Computed values

r2SCAN predicts that Mo3Au3Se7I7 (R3, rhombohedral) has an E_hull (compound itself excluded from the hull) of 56 meV per atom.

PBE predicts that the potassium magnesium phosphide KMgP (P4/nmm, tetragonal) has an atomic volume of 25.4 Å^3/atom.

r2SCAN+rVV10 predicts that the sodium calcium nitride NaCaN4 (I41/amd, tetragonal) has a theoretical density of 2.64 g/cm3, an atomisation energy per atom of 4.16 eV per atom and a Fermi-level density of states of 0.474 per eV per atom.

r2SCAN+rVV10 predicts that NaSiO3H (P1, triclinic) has a magnetic moment of 0.00 μB/atom.

r2SCAN+rVV10 gives RbCuHfTe3 (Cmcm) a calculated energy band gap of 0.00 eV.

r2SCAN predicts that MoFe2 Laves phase (P63/mmc) has an atomic volume of 13.0 Å^3/atom.

r2SCAN predicts that the cesium aluminum hydride Cs2AlH5 (P4/mmm, tetragonal) has a calculated E_g^dir of 3.11 eV.

PBE gives the strontium nickel arsenide SrNi5As3 (Cmcm, orthorhombic) a theoretical density of 7.28 g/cm3, an E_hull (compound itself excluded from the hull) of -56 meV per atom, an atomisation energy per atom of 4.33 eV per atom and a Fermi-level density of states of 0.56 per eV per atom.

HSE06 predicts that the cesium thallium fluoride CsTl4F5 (I-4, tetragonal) has a calculated energy band gap of 3.51 eV.

PBE gives intermetallic NbFe3Co4 (Im-3m, cubic) a magnetic moment of 1.70 μB/atom.

r2SCAN predicts that YHfN2 (Fd-3m) has an atomic volume of 12.9 Å^3/atom.

r2SCAN predicts that the rubidium chromium vanadium fluoride RbCrVF6 (Imma, orthorhombic) has a theoretical density of 3.64 g/cm3, an E_hull (compound itself excluded from the hull) of -5 meV per atom, an atomisation energy per atom of 4.71 eV per atom and a Fermi-level density of states of 0.31 per eV per atom.